{"formula": "dehydrated amorphous SiO2 with strained, exposed Si sites and 1.4 free OH/nm²", "case": "N atom (in C4H10N; bonded to 2 C, and to Si of the surface) of reacted SiH2(NEt2)2 (split into C4H12NSi (on O) and C4H10N (on Si)), surface concentration Γ = 0.69 nm⁻²", "xc": "r²SCAN on r²SCAN+rVV10 geometries", "remark": "one small patch, and a learned potential made the glass; the surface is metastable, as it has a lower form; other products may be lower", "ground-state q_Bader(N) [e]": -1.60, "Bader charge on N in the core-hole state, including the charge of the hole [e]": -1.35, "extra electrons in the adsorbate's Bader volumes with the core hole relative to the ground state (overestimate of charge transfer)": 0.17}
{"formula": "Zr-substituted perovskite SrTiO3 (1 Zr on Ti sites per 8 formula units)", "case": "stress-free, space group R3", "xc": "HSE06 on r²SCAN+rVV10 geometries", "remark": "not checked against measurements", "calculated E_gap [eV]": 3.77}
{"formula": "the asymmetric 33.6° grain boundary (-2 -13 5)/(-3 -3 2) (Σ33) in fcc Ir", "xc": "RPBE", "remark": "not checked against measurements", "interfacial energy of the grain boundary [J/m2]": 1.77}
{"formula": "amorphous In-Ga-Zn-O (In:Ga:Zn = 2:1:1)", "case": "O atom (bonded to 3 In and 1 Zn; 2.87 Å from the defect) at interstitial H (charge -1; as a hydroxyl; nearest metals In at 2.5 Å, Zn at 2.5 Å, In at 2.6 Å, In at 2.6 Å and Zn at 2.7 Å)", "xc": "r2SCAN", "remark": "not checked against measurements; a learned potential made the glass; metals trap two of the electrons, and in HSE06 such forms are almost never as stable as charge +1; without the cell's charged background, about 0.2 eV higher per unit of positive charge; with the core hole its sign may differ", "ΔEB(O 1s, initial state) with respect to the pristine-film O average [eV]": 0.06, "O 1s binding energy shift in the initial-state approximation, relative to the same atom without the defect [eV]": 0.00}